Calculated properties

We ran DD-RSH-CAM on a Fe interstitial (Feᵢ) in B4 C1 [Cm] (remark: a lower state may be missing; this method missed its lab check) and found that its highest stable charge q is 2 e and its q_min (lowest stable charge state) is -1 e.
We ran HSE06//r²SCAN+rVV10 on the reaction O(surface) + Cl2(g) → 2 Cl(surface) + 1/2 O2(g) on initially bare wurtzite ZnO(10-10), after replacing 6.0 O per nm² by 2 Cl each (1.34 nm² cell) (remark: not checked against measurements) and found that its average reaction energy from zero to this coverage is -1.46 eV.
We ran rev-vdW-DF2//PBE0-D3(BJ) on the gas-phase reaction Al(N(CH3)2)2(iPr-amd) → AlH(N(CH3)2)(iPr-amd) + CH3NCH2 (iPr-amd: N,N'-diisopropylacetamidinate) (remark: not checked against measurements) and found that its ΔHr(T = 298 K) is 154.3 kJ/mol.
When Si-site S at the (111) twin boundary in NiSi (MnP structure type) (replacing Si at the most open boundary site, coverage of one solute atom per 1.14 nm²) is calculated with r²SCAN (remark: not checked against measurements), the solute segregation energy, referenced to a substitutional site in bulk NiSi (negative values favour segregation) is -0.31 eV.
When a surface Ge atom (bonded to 4 Ge, and to Mo of the adsorbate; 1.8 Å below the adsorbate-free surface's top heavy atom) beside the adsorbed product of the step MoO2Cl2 → MoO2Cl* + Cl* on clean Ge(100)-p(2×2) surface with asymmetric dimers (surface concentration Γ = 0.78 nm⁻²) is calculated with HSE06 ΔSCF on r²SCAN+rVV10 geometries (remark: its lab check passed, but had no case like this; a 3p hole stands in for the 3d one; the product may have lower forms), the Ge 3d5/2 core ionization energy (relative to the vacuum level of the surface with no adsorbate, calibrated using one experimental peak) is 33.85 eV and the ΔBE(Ge 3d5/2) vs. the substrate peak is 0.02 eV.
We ran r²SCAN on r²SCAN+rVV10 geometries on one H2 molecule in TiO₂ with an amorphous structure (energetically preferred site in one glass model, centered 2.49 Å from the nearest atom of the unperturbed network, closest approach H–O at 2.33 Å) (remark: not checked against measurements; a learned potential made the glass) and found that its insertion energy (from the gas phase, negative when bound) is 0.15 eV.
When the band of the C-H stretch of CH3 bonded to Ru and Si (the 2nd highest in wavenumber of 3 such; one mode per cell) at the reacting site before the step Cl* + SiMe3* → SiMe3Cl (earlier: SiMe3Cl dissociates at its bond to Cl) on bare Ru(0001) (1.0 nm² cell) is calculated with r²SCAN+rVV10 (remark: such values missed their lab check in r2SCAN+rVV10), the harmonic vibrational frequency is 2652 cm^-1, the anharmonic wavenumber estimated from a Morse potential is 2521 cm^-1 and the harmonic frequency with H replaced by D is 1936 cm^-1.
When scission of Si₃H₈* into SiH₃SiHSiH₃* and H* on the (100) face of the δ phase of Ni₂Si terminated by Ni (axes b < a < c) is calculated with optB88-vdW//rev-vdW-DF2 (remark: the same calculation in rev-vdW-DF2 missed its lab check; an adsorbate has partly split; the barrier may be too low, as DFT didn't follow the whole path; it probably has a faster way to split), the reaction barrier measured from the adsorbed reactant is 0.48 eV.
We ran harmonic transition-state theory on RPBE//rev-vdW-DF2 on the reaction Co(CH2CHCH)* → Co* + CH2CHCH* on Si-terminated CoSi2(111) (remark: the barrier may be too low, as DFT didn't follow the whole path) and found that its log10 of the rate constant of the forward reaction in s⁻¹ at 200 °C is 6.5, its log10 of the rate constant of the forward reaction in s⁻¹ at 300 °C is 7.6, its log10 of the rate constant of the forward reaction in s⁻¹ at 400 °C is 8.5 and its log10(k_rev/s⁻¹) at 300 °C, per site at unit coverages is 9.1.
We ran LAK ΔSCF on r²SCAN geometries on a Zn atom (neighbours O at 1.90, 1.98 and 2.03 Å; H at 1.82 Å; nearest metal Zn at 3.02 Å; 1.82 Å from the defect) at an O vacancy holding one H (charge +1; as H on metal; the missing O was bonded to 2 In and 2 Zn; nearest metals Zn at 1.8 Å, Zn at 1.9 Å, In at 2.0 Å, In at 2.6 Å and In at 3.7 Å) in amorphous In-Ga-Zn oxide (In:Ga:Zn = 4:2:3) (remark: not checked against measurements; a learned potential made the glass; without the cell's charged background, about 0.2 eV higher per unit of positive charge) and found that its Zn 2p core-level binding energy shift relative to the Zn average in the defect-free film is 0.33 eV.
When a Si dangling bond (backed by three O) with added H near the interface of SiO2 on Si(110) (4.3 Å deep in a-SiO₂, measured from interface 2) is calculated with HSE06 (remark: one site in one model), the net spin moment of the cell at charge 0 is 0.00 Bohr magnetons.
When F at an interstitial site in amorphous InGaZnO₄ formed by cooling at 270 K/ps (fluoride site in the -1 state, F bound to 3 In (2.15, 2.16, 2.55 Å), EF at the CB edge, vs. ½F₂) is calculated with r²SCAN (remark: a learned potential made the glass; not checked against measurements; one site in one model), the formation energy in charge state -1 is -3.69 eV.